Simulation summary

Interstitial N in As2Se3 (C2/m) was studied in r2SCAN+rVV10 (remark: this charge state isn't settled), where its Bader charge of the N atom (defect charge +3) equals -1.22 e, its Bader charge of the N atom (defect charge 0) equals -1.30 e and its Bader charge of the N atom (defect charge -1) equals -1.32 e.